## B1 SrS
DD-r²SCANH with spin-orbit coupling results
excess of the least direct gap over the band gap by DD-r2SCANH: 0.53 eV

## LiAuF<sub>2</sub> (space group R-3m)
DD-r²SCANH with spin-orbit coupling results
excess of the least direct gap over the band gap by DD-r2SCANH: 1.23 eV